{"formula": "chromium rhodium arsenide CrRhAs", "sg": "P-62m, #189", "xc": "r2SCAN + SOC", "orbital moments (spins along [1 −0.14 0], Rh) [μB]": 0.005}
{"formula": "2H-WSe2", "case": "palladium-for-tungsten substitution", "xc": "r2SCAN+rVV10 with HSE06 band edges", "transition level above valence band (-1/-2) [eV]": 1.39, "transition level below conduction band (-1/-2) [eV]": 0.11}
{"formula": "lead titanium oxide Pb9TiO11", "sg": "P4, #75", "xc": "r2SCAN + SOC", "undoped Seebeck coefficient (a, 900 K) [μV/K]": -928, "undoped Seebeck coefficient (c, 900 K) [μV/K]": -629}
{"formula": "Al2 Co1 Ir2 Pd1 Ti2", "sg": "P-4m2, #115", "xc": "DFT (r2SCAN)", "fastest magnon speed [km/s]": 19}
{"formula": "P2/c YTaO4(001) on Fm-3m AgCl(110)", "xc": "r2SCAN+rVV10 with HSE06 band edges", "valence offset (film less substrate) [eV]": -1.94, "conduction offset (film less substrate) [eV]": 1.33}
{"formula": "Ce-Mg-Pd compound CeMgPd", "sg": "P-62m, #189", "xc": "DFT (r2SCAN)", "absorption of a small sphere in water (400 to 700 nm) [μm²/μm³]": 24, "absorption of a small sphere in water (700 to 1350 nm) [μm²/μm³]": 5.7}
{"formula": "holmium tantalum oxide HoTaO4", "sg": "C2/c, #15", "case": "tungsten-for-tantalum substitution", "xc": "r2SCAN with HSE06 band edges", "remark": "further charges may be stable; 4f levels left out", "transition level above valence band (+1/0) [eV]": 3.99, "transition level below conduction band (+1/0) [eV]": 1.73, "transition level above valence band (0/-1) [eV]": 4.71, "transition level below conduction band (0/-1) [eV]": 1.01, "transition level above valence band (-1/-3) [eV]": 5.45, "transition level below conduction band (-1/-3) [eV]": 0.27}
{"formula": "As2 B1 Cs3", "sg": "C2/c, #15", "case": "free carriers (electrons)", "xc": "HSE06 + SOC", "Seebeck coefficient at 900 K (doping 1e+21 per cm³) [μV/K]": -103}
{"formula": "ruthenium aluminide (110) in contact with lithium aluminate (100)", "xc": "r2SCAN+rVV10", "spacing [Å]": 2.19}
{"formula": "Ca1 Mo1 O5 Si1", "sg": "C2/c, #15", "xc": "r2SCAN+U shifted to the HSE06 gap", "direct absorption at 589 nm [per μm]": 9.3}
{"formula": "calcium hafnium iridium oxide CaHfIrO6", "sg": "P-31c, #163", "xc": "DFT (r2SCAN)", "field gradient Vzz (Hf) [×10²¹ V/m²]": 13.9}
{"formula": "Ni-Rh compound NiRh2", "sg": "Immm, #71", "xc": "r2SCAN + SOC", "magnetic anisotropy constant [MJ/m³]": 2.21, "magnetic anisotropy energy [meV per magnetic atom]": 0.18, "magnetic anisotropy field [T]": 11, "magnetic hardness parameter": 3.19, "bound on the energy product [kJ/m³]": 54}
{"formula": "manganese vanadium selenide Mn3VSe4", "sg": "Cmm2, #35", "xc": "r2SCAN+rVV10", "cohesive energy [eV/atom]": 4.06, "density [g/cm³]": 4.48}
{"formula": "Pd-Au-Zn compound PdAuZn6", "sg": "C2/m, #12", "case": "197Au Mössbauer spectroscopy", "xc": "DFT (r2SCAN)", "quadrupole splitting (Au) [mm/s]": -1.01, "field gradient Vzz (Au) [×10²¹ V/m²]": -8.38, "field gradient's asymmetry (Au)": 0.93}
{"formula": "Bi1 Gd1 O1 Se2", "sg": "P4/nmm, #129", "xc": "r2SCAN + SOC", "orbital moments (spins along c, Gd) [μB]": 0.018, "orbital moments (spins along a, Gd) [μB]": 0.015}
{"formula": "Ba1 O8 Te1 V2", "sg": "P21/c, #14", "case": "vanadium-on-tellurium antisite defect", "xc": "DD-RSH-CAM", "transition level above valence band (+1/0) [eV]": 1.25}